Computed values

Q: What does r²SCAN give for Ca2Mg3Rh in R-3m?
A: The worst-axis resistivity scaling figure of merit ρ0 × λ is 32.8 ×10⁻¹⁶ Ω m² and the degree of transport spin polarisation is 76 %.

Task: estimate the r2SCAN+rVV10 result for C15H8N2OS in P21.
Answer: EFG tensor eigenvalue Vzz for O -17.8 ×10²¹ V/m², asymmetry parameter η of the O EFG tensor 0.24, magnitude of the O quadrupole coupling constant 11.0 MHz, highest nuclear quadrupole resonance frequency of oxygen 3.27 MHz, EFG tensor eigenvalue Vzz for S 15.5 ×10²¹ V/m² and asymmetry parameter η of the S EFG tensor 0.63

Task: estimate the r²SCAN result for RhAu₂In₂Bi₂ in C2/m.
Answer: plasma frequency ωp 4.34 eV, √⟨v_F²⟩ 6.87 ×10⁵ m/s, product of resistivity and mean free path 19.0 ×10⁻¹⁶ Ω m², lowest free-carrier plasma energy 3.63 eV, Drude plasma energy (maximum over directions) 5.27 eV and ρλ along the most favorable axis 13.7 ×10⁻¹⁶ Ω m²

Task: estimate the r2SCAN+U result for MgZn2Ti3O8 in C2/m.
Answer: me*[010] 0.96 mₑ, effective mass mn* for electrons 4° away from the c axis 1.7 mₑ and electron eff. mass (4° off the (100) normal) 5.5 mₑ